First-principles data

| compound | symmetry | system | method | remark | result |
|---|---|---|---|---|---|
| V-Mo compound V2Mo | P-3m1 | - | PET-MAD-S 1.6 (machine-learned potential) | - | elastic modulus C44 69.48 GPa; polycrystalline Poisson's ratio ν (Hill average) 0.347; longitudinal acoustic velocity (polycrystalline average) 5.624 km s⁻¹; polycrystalline transverse sound velocity 2.723 km s⁻¹; θD from the mean sound velocity 376.6 K |
| Ir-Pd compound IrPd7 | Fm-3m | - | GGA-PBEsol | - | bulk elastic modulus 228 GPa |
| P3Cl | Cmc2_1 | - | HSE06+D3(BJ) | - | cell volume per atom 19 Å3/atom |
| K2V2Br5Cl | Amm2 | - | vdW-DF2 | not the ground state | maximum local spin moment 2.625 μB |
| LaPdGe2Si | I4mm | biaxially strained by -2% in the (100) plane | GGA-PBEsol | - | calculated energy gap 0.0 eV |
| Ta-Nb-W-Ru compound Ta2NbWRu2 | Cmmm | - | r2SCAN-L | doubtful: it includes the strain energy of another functional's geometry | E_f -0.3 eV/atom |
| indium gallium aluminum phosphide In4GaAl3P8 | P-4m2 | - | GGA-PBEsol | - | lowest zone-centre optic mode frequency (negative when imaginary) 44.55 cm-1; average high-frequency dielectric constant 9.905; average lattice thermal conductivity at room temperature 29.98 W m⁻¹ K⁻¹; lattice thermal conductivity κ⊥ (normal to c) at room temperature 34.95 W m⁻¹ K⁻¹; lattice thermal conductivity κL along c at room temperature 20.03 W m⁻¹ K⁻¹; isotropic average of the lattice thermal conductivity tensor at room temperature in the absence of isotopic disorder 30.16 W m⁻¹ K⁻¹ |
| Cu-Pt-Al compound CuPt3Al8 | Pm-3m | - | r²SCAN | doubtful; without LO-TO splitting | highest optical phonon frequency at Γ 329 cm-1 |